r2SCAN predicts that Mn5Fe5C4 [P1] has a mean Bader basin volume (Mn) of 9.6 Å³, a mean Bader basin volume (Fe) of 10.3 Å³ and a mean Bader basin volume (C) of 9.4 Å³.